{"formula": "Ru2PtGa4", "sg": "I4/mmm", "case": "Cu substituting for Pt, 1 in 4", "xc": "DFT (r2SCAN)", "substitution energy E_sub [eV]": 1.05}
{"formula": "tetragonal spinel CuCr2O4", "case": "nickel at the copper position, sublattice concentration 1/4", "xc": "DFT (r2SCAN)", "remark": "doubtful: the cells may differ in a second way, such as a distortion that only some of them made, so their differences needn't come from the stated change", "substitution energy E_sub [eV]": -0.04}
{"formula": "Sr4CaB3N6", "sg": "Im-3m, #229", "case": "phosphorus at the nitrogen position, sublattice concentration 1/12", "xc": "MS-B86bl", "remark": "doubtful: it includes the strain energy of another functional's geometry", "substitution energy E_sub [eV]": 1.29}
{"formula": "L1₂-ordered Pt3Ag", "case": "molybdenum at the platinum position, sublattice concentration 1/24", "xc": "MACE-MPA-0 (machine-learned potential)", "substitution energy E_sub [eV]": -0.54}
{"formula": "MoRu2Ni2", "sg": "I4mm, #107", "case": "lead at the molybdenum position, sublattice concentration 1/5", "xc": "r2SCAN-L", "remark": "doubtful: it includes the strain energy of another functional's geometry", "substitution energy E_sub [eV]": 1.78}
{"formula": "Sr5InGe2", "sg": "Fmmm", "case": "Al substituting for In, 1 in 4", "xc": "PET-OMAD-S (machine-learned potential)", "substitution energy E_sub [eV]": 0.77}
{"formula": "Hg2Zn2S3Te", "sg": "Pm, #6", "case": "antimony at the tellurium position (next to 3 Hg and 1 Zn), sublattice concentration 1/4", "xc": "OFR2", "remark": "doubtful: it includes the strain energy of another functional's geometry", "substitution energy E_sub [eV]": 0.79}
{"formula": "Nb2W2Ge3Si5", "sg": "Pmm2", "case": "Sb substituting for Ge (site 2 of 3), 1 in 6", "xc": "vdW-DF-cx", "remark": "doubtful: it includes the strain energy of another functional's geometry", "substitution energy E_sub [eV]": 1.10}
{"formula": "Sn2GeSi11", "sg": "P1, #1", "case": "gallium at the tin position (next to 2 Si and 2 Sn), sublattice concentration 1/4", "xc": "DFT (PBEsol)", "remark": "doubtful", "substitution energy E_sub [eV]": -0.56}
{"formula": "Mg3Sc2SiO8", "sg": "Cm, #8", "case": "bismuth at the magnesium position (site 1 of 3), sublattice concentration 1/6", "xc": "DFT (r2SCAN)", "substitution energy E_sub [eV]": 6.42}
{"formula": "B3 BeSe", "case": "silicon at the beryllium position, sublattice concentration 1/27", "xc": "MACE-MPA-0 (machine-learned potential)", "substitution energy E_sub [eV]": 2.86}
{"formula": "Sb2Se2Te", "sg": "R3m, #160", "case": "bromine at the selenium position (6-fold site), sublattice concentration 1/14", "xc": "rVV10", "substitution energy E_sub [eV]": -0.30}
{"formula": "Sr5MgZn2", "sg": "Fmmm, #69", "case": "zirconium at the strontium position (9-fold site), sublattice concentration 1/20", "xc": "PET-MAD-S 1.6 (machine-learned potential)", "substitution energy E_sub [eV]": 1.54}
{"formula": "TaTi5C4Si2", "sg": "P-3m1, #164", "case": "vanadium at the titanium position (site 1 of 3), sublattice concentration 1/20", "xc": "hybrid DFT (HSE06)", "remark": "doubtful: it includes the strain energy of another functional's geometry", "substitution energy E_sub [eV]": 0.67}
{"formula": "rhombohedral double perovskite Ba2BiTaO6", "case": "lead at the bismuth position, sublattice concentration 1/4", "xc": "DFT (PBEsol)", "substitution energy E_sub [eV]": 0.98}
{"formula": "Sc4RhNi2Zn", "sg": "R-3m, #166", "case": "ruthenium at the rhodium position, sublattice concentration 1/4", "xc": "hybrid DFT (HSE06)", "substitution energy E_sub [eV]": 0.75}
{"formula": "Ga6TeSe2S3", "sg": "P3m1, #156", "case": "zinc at the gallium position (site 3 of 6), sublattice concentration 1/18", "xc": "OFR2", "remark": "doubtful: it includes the strain energy of another functional's geometry", "substitution energy E_sub [eV]": 0.59}
{"formula": "VPd3Te8", "sg": "C2/m, #12", "case": "bromine at the tellurium position (site 1 of 3), sublattice concentration 1/24", "xc": "DFT (r2SCAN)", "remark": "not the ground state", "substitution energy E_sub [eV]": -0.65}
{"formula": "MgNi2", "sg": "Fd-3m, #227", "case": "cobalt at the nickel position, sublattice concentration 1/16", "xc": "hybrid DFT (HSE06)", "remark": "doubtful", "substitution energy E_sub [eV]": -2.96}
{"formula": "ScHfRuCo", "sg": "P4mm, #99", "case": "niobium at the hafnium position, sublattice concentration 1/8", "xc": "SevenNet-0 (machine-learned potential)", "substitution energy E_sub [eV]": 0.51}
{"formula": "beta-As2Te3", "case": "lead at the arsenic position, sublattice concentration 1/14", "xc": "HSE06+D3(BJ)", "remark": "doubtful: it includes the strain energy of another functional's geometry", "substitution energy E_sub [eV]": -0.30}
{"formula": "Ga3AlAs4", "sg": "P-4m2, #115", "case": "sulfur at the arsenic position (next to 2 Al and 2 Ga), sublattice concentration 1/16", "xc": "DFT (r2SCAN)", "remark": "doubtful", "substitution energy E_sub [eV]": 0.42}
{"formula": "L12 Pt3Sn", "sg": "Pm-3m, #221", "case": "antimony at the tin position, sublattice concentration 1/8", "xc": "DFT (r2SCAN)", "substitution energy E_sub [eV]": 1.00}
{"formula": "Cd3ZnS2Se2", "sg": "Cmm2, #35", "case": "arsenic at the selenium position, sublattice concentration 1/8", "xc": "DFT (r2SCAN)", "substitution energy E_sub [eV]": 2.33}
{"formula": "PtS", "sg": "P4_2/m, #84", "case": "tungsten at the platinum position (site 3 of 3), sublattice concentration 1/16", "xc": "hybrid DFT (HSE06)", "remark": "doubtful: it includes the strain energy of another functional's geometry", "substitution energy E_sub [eV]": 2.59}
{"formula": "LaAg3Al", "sg": "I4mm", "case": "Ge substituting for Al, 1 in 5", "xc": "MACE-MPA-0 (machine-learned potential)", "substitution energy E_sub [eV]": -0.22}
{"formula": "Ag2TlAlS4", "sg": "I-4, #82", "case": "germanium at the aluminum position, sublattice concentration 1/4", "xc": "DFT (PBEsol)", "substitution energy E_sub [eV]": 2.29}
{"formula": "PdGeS3", "sg": "C2/m, #12", "case": "bismuth at the germanium position, sublattice concentration 1/6", "xc": "SevenNet-0 (machine-learned potential)", "remark": "doubtful: it includes the strain energy of another functional's geometry", "substitution energy E_sub [eV]": 0.96}
{"formula": "MoPt9In2", "sg": "P4/mmm, #123", "case": "zinc at the platinum position (site 3 of 4), sublattice concentration 1/18", "xc": "r2SCAN+SOC", "substitution energy E_sub [eV]": -0.01}
{"formula": "Ag8Sn", "sg": "I4/mmm, #139", "case": "copper at the silver position (next to 10 Ag and 2 Sn), sublattice concentration 1/24", "xc": "DFT (PBEsol)", "substitution energy E_sub [eV]": 0.33}
{"formula": "Mg4AuSn", "sg": "R-3m, #166", "case": "zinc at the magnesium position (10-fold site), sublattice concentration 1/16", "xc": "DFT (LDA)", "remark": "doubtful: it includes the strain energy of another functional's geometry", "substitution energy E_sub [eV]": 0.71}
{"formula": "Y2Sc3In2N7", "sg": "R3m, #160", "case": "arsenic at the nitrogen position (site 3 of 7), sublattice concentration 1/21", "xc": "r2SCAN+D3(BJ)", "substitution energy E_sub [eV]": 3.65}